DFT results

We ran PBEsol with a finer k-mesh on r2SCAN+rVV10 geometries on a PbTiO₃(001) slab in the tetragonal P4mm phase between two O-terminated IrO₂(110) contacts held at equal potential (11 cation planes thick, ending in PbO, rutile IrO2 strained to fit the film, single domain) (remark: the same calculation in r2SCAN+rVV10 missed its lab check; an electrode reconstructed; an interface reacted; includes any change in the interface's bonding) and found that its change in the electron barrier on polarization switching (pointing away from the electrode minus toward it) is 0.34 eV.

When [TiF(OH)₄]2− in water (trigonal bipyramidal, doublet) is calculated with B3LYP-D4/C-PCM with 12 explicit outer waters, the mean bond length from Ti to F is 2.054 Å, the mean bond length from Ti to hydroxide is 1.989 Å, the number of hydrogen bonds donated to the outer waters is 2 and the number of hydrogen bonds accepted from the outer waters is 9.

We ran LAK ΔSCF on r2SCAN geometries on an O atom (neighbours Ga at 1.92 Å (which has 4 O), In at 2.10 Å (6 O), In at 2.13 Å (5 O); 2.61 Å from the defect) at interstitial H (charge -1; as H on metal; nearest metals Ga at 1.6 Å, In at 2.9 Å, In at 3.1 Å, Zn at 3.2 Å and In at 3.3 Å) in amorphous multicomponent oxide with In, Ga and Zn cations in a mole ratio of 10:1:1 (remark: not checked against measurements; a learned potential made the glass; the structure isn't a minimum in HSE06; usually not the lowest form at this charge; without the cell's charged background, about 0.2 eV higher per unit of positive charge) and found that its core-level O 1s binding-energy shift (relative to its element's mean in the defect-free film) is -0.07 eV.

When the band of the antisymmetric deformation of CH3 bonded to Al (2 modes per cell) at the reacting site before the step AlMe2* → AlMe* + Me* (earlier: AlMe3 monomer dissociates at its bond to Me) on uncovered (0001) face of ruthenium (1.0 nm² cell) is calculated with rev-vdW-DF2 (remark: not checked against measurements; one Me had left the Al atom beforehand, which the equation doesn't show; other bonds also changed, which the equation doesn't show), the infrared intensity (per cell, field normal to the surface) is 0.0 km/mol.

When the C_Si defect near the SiO₂/4H-SiC interface, polar-face model 3 (3.2 Å into the 4H-SiC from interface 1, the Si face, (0001), of 4H-SiC against SiO2, at a site bonded to 4 C) is calculated with TASK (remark: one site in one model; the same calculation in HSE06 missed its lab check), the transition level above valence band of 4H-SiC (0/-1) is 2.46 eV.

When one bromine atom captured by a single vacancy in platinum in Fm-3m, No. 225 (Br next to 12 Pt, including the vacancy's formation, Br taken from HBr with release of H2) is calculated with RPBE on rescaled r2SCAN geometries (remark: not checked against measurements; run without spin, though r2SCAN would give the crystal moments), the solution energy (without zero-point energy) is 3.41 eV and the solution energy (with zero-point energy from r2SCAN) is 3.41 eV.

We ran rev-vdW-DF2 on Zn(C₂H₅)₂Cl* dissociation to Zn(C₂H₅)₂* + Cl* at the (110) surface of tungsten (remark: this method puts whole depositions too far uphill; a bond is so stretched that an adsorbate may be little more than its pieces) and found that its reaction energy (each species adsorbed separately) is -1.68 eV.

We ran HSE06 on Co on Sc's site in cubic Sc2O3 in Ia-3 (on the 8a site with 6 O neighbours at a mean 2.12 Å, with the pure elements as reservoirs) (remark: a hybrid suits this metal reservoir poorly; not checked against measurements) and found that its formation energy with Fermi level in mid gap is 5.91 eV, its most stable charge with Fermi level in mid gap is -1 e, its formation energy with Fermi level at valence band top (charge +4) is 5.22 eV, its formation energy with Fermi level at valence band top (charge +3) is 5.33 eV, its formation energy with Fermi level at valence band top (charge +1) is 5.58 eV and its formation energy with Fermi level at valence band top (charge 0) is 6.63 eV.

When interstitial N in diamond cubic Si in Fd-3m (charge +1) is calculated with r2SCAN + T-matrix (remark: not checked against measurements; rough, as an atom is too loosely held to be harmonic), the lowest resonant phonon-scattering frequency (sharp or broad, from the scattering phase shifts) is 2.2 THz.

We ran DD-r2SCAN on a germanium substitutional on gallium next to a zinc substitutional on gallium in beta-gallium oxide (in its lowest form at each charge) (remark: the pair may not be bound; the supercell may bias an open shell's anisotropy; not checked against measurements) and found that its slope of the formation energy with tensile biaxial strain in the (001) plane (charge +2, Fermi level at the valence band top) is -95 meV/% and its slope of the formation energy with tensile strain under uniaxial stress along [100] (charge +2, Fermi level at the valence band top) is -34 meV/%.

We ran HSE06 on r2SCAN geometries on an O atom (bonded to 1 Ga and 2 Zn; 2.69 Å from the defect) at interstitial H (charge -1; as H on metal; nearest metals Zn at 1.6 Å, Zn at 1.6 Å, Ga at 3.0 Å, Zn at 3.5 Å and Zn at 3.6 Å) in amorphous Ga-Zn oxide (Ga:Zn = 1:2) (remark: such values missed their lab check; a learned potential made the glass; usually not the lowest form at this charge; includes a lasting rearrangement of the glass) and found that its quadrupole coupling C_Q of ¹⁷O is 4.90 MHz.

We ran r2SCAN on an O atom (bonded to 1 In, 1 Ga and 1 Zn; 2.45 Å from the defect) at an O vacancy holding one H (charge -1; as H on metal; the missing O was bonded to 2 In, 1 Ga and 1 Zn; nearest metals In at 1.8 Å, Zn at 1.9 Å, Ga at 2.3 Å, In at 2.6 Å and Zn at 3.0 Å) in a-InGaZnO₄ (remark: such values missed their lab check; a learned potential made the glass; it may ionize in a larger cell; metals trap two of the electrons, and in HSE06 such forms are almost never as stable as charge +1) and found that its quadrupole coupling C_Q of ¹⁷O is 4.16 MHz and its field-gradient asymmetry η is 0.20.

We ran r2SCAN+rVV10 on 6-atom Mn cluster on the Ir(111) surface (lowest heaped or upright form) (remark: the heaped form may be barely stable, or a saddle) and found that its shortest Mn-Mn distance within the cluster is 2.49 Å, its shortest distance to a surface Ir atom is 2.50 Å, its net Bader charge on the cluster is 2.87 e, its net Hirshfeld spin moment on the cluster is 9.4 μB and its adhesion energy against the free cluster frozen in this shape (positive if bound) is 15.73 eV.

We ran r2SCAN+rVV10 on MgCp2 adsorbed on hydroxylated rutile SnO2(110), with 4.7 terminal OH and 4.7 bridging OH per nm² (coverage 0.78 per nm², intact) (remark: partly dissociated, with a bond stretched by over 18%; the gap nearly closes, so it's sensitive to the cell and method) and found that its shortest bond from adsorbate Mg to surface O is 2.02 Å, its largest change in Mg-C bond length on adsorption is 1.458 Å and its largest change in C-C bond length on adsorption is -0.046 Å.

When a nitrogen substitutional on sulfur next to a sulfur vacancy in 2H-tungsten disulfide (2H polytype, at the measured lattice, charge +1, C3v symmetry, local vibrational mode: the highest of 2, 2-fold degenerate) is calculated with HSE06, the harmonic wavenumber is 759 cm-1.

We ran r2SCAN+rVV10 on r2SCAN geometries on brittle cleavage along a (111) sheet of Sn solutes occupying Rh lattice sites in rhodium in Fm-3m, No. 225 (4.0 Sn per nm² or 1 per 4 primitive cells of the plane, neutral cell, cut between atomic planes 2.19 Å apart) (remark: the same calculation in r2SCAN missed its lab check) and found that its change in the relaxed work of separation per Sn atom (its segregation energy from the crystal to the new surface, negative if it embrittles) is -1.29 eV and its relative change in the relaxed work of separation (from the pure crystal's) is -15.5 %.

When the aqueous oxidation of the Si-H bond of SiH(SiH3)2-H (a cluster model of silicon) by H2O2 (4 further explicit waters, etchant at 1 mol/L, multistep oxidation) is calculated with LC-ωPBE-D3(BJ)/SMD//B3LYP-D4 (remark: this method missed its lab check), the Gibbs energy of the reactant complex relative to the separated reactants (25 °C) is 25.3 kJ/mol, the Gibbs energy of the intermediate relative to the separated reactants (adduct, 25 °C) is 112.8 kJ/mol, the Gibbs energy of the second transition state relative to the separated reactants (H-O forms, Si-H breaks and O-O breaks, 25 °C) is 164.9 kJ/mol and the Gibbs energy of the product complex relative to the separated reactants (25 °C) is -386.7 kJ/mol.

When a Si atom (in CH3Cl2Si; bonded to C and 2 Cl, and to O of the surface) of reacted SiMeCl3 (split into CH3Cl2Si (on Hf and O) and Cl (on Hf)) on hydroxylated monoclinic HfO2(-111), with 2.3 terminal OH and 2.3 bridging OH per nm² (coverage 0.76 per nm²) is calculated with HSE06 ΔSCF on r2SCAN+rVV10 geometries (remark: not checked against measurements; other products may be lower), the core-level Si 2p3/2 binding-energy shift (relative to Si bonded to C and 3 Cl in gaseous SiMeCl3) is -1.62 eV.

When the reaction Sc(PMe3)2* + 3 F* → Sc vacancy + ScF3(PMe3)2(g) at a top Sc atom (originally bonded to 6 F) on ScF₃ (100) facet at its site of sixfold coordination (1.62 nm² cell) is calculated with ωB97M-V//r2SCAN+rVV10 (remark: not checked against measurements; a state may be metastable; includes a rearrangement of the surface; the vacancy's form may be peculiar to r2SCAN+rVV10), the desorption energy of the etch product is 3.66 eV.

When t-Hf₀.₅Zr₀.₅O₂ (space group P42/nmc) with 3.12% Sr on cation sites, 1.56% compensating V_O and 1.56% uncompensated V_O, each per O site (stress-free, one quasi-random Zr16Hf15SrO62 cell) is calculated with HSE06 on r2SCAN+rVV10 geometries (remark: the same calculation in r2SCAN+rVV10 missed its lab check; the tetragonal cell is distorted, and is tetragonal only on average), the energy relative to the polar Pca21 phase is 22.2 meV per formula unit.

When the reaction MoH2Cp2(g) + 16 N2H4(g) → Mo(s) + 10 HCN(g) + 22 NH3(g) is calculated with RPBE//rev-vdW-DF2 (remark: this method missed its lab check, putting depositions too far uphill), the electronic reaction energy is -13.32 eV, the reaction free energy with each gas at 1 bar (200 °C) is -26.01 eV, the reaction free energy with each gas at 1 bar (300 °C) is -28.35 eV and the reaction free energy with each gas at 1 bar (400 °C) is -30.70 eV.

When a nickel substitutional on zinc in wurtzite zinc oxide in P6₃mc, No. 186 (charge 0, spin 1, about Cs symmetry, nucleus: Ni with 4 O at 1.96 to 1.99 Å, part of the defect and with the most spin) is calculated with DD-PBE0 on HSE06 geometries (remark: not checked against measurements), the quadrupole coupling eQVzz/h of ⁶¹Ni is -30.4 MHz.

When the MoO(C₂H₅)Cl₂···Zn(C₂H₅)Cl product complex formed by gas-phase ligand exchange between MoOCl₃ and Zn(C₂H₅)₂ (doublet) is calculated with ωB97M-V//ωB97X-D3(BJ) (remark: not checked against measurements), the enthalpy at 298 K relative to the separated reactants is -165.2 kJ/mol.

We ran RPBE on rescaled r2SCAN geometries on an unsupported nanowire of diameter 0.6 nm with its axis along [010], made of Cu₃Al in Pmmn, No. 59 (with the a axis shorter than b, 12 atoms per repeat, as Al3Cu9) (remark: not checked against measurements; partly reconstructed from the ideal cut) and found that its excess energy over the bulk crystal (0 K) is 0.680 eV/atom and its excess energy per nominal surface area (0 K) is 1.29 J/m².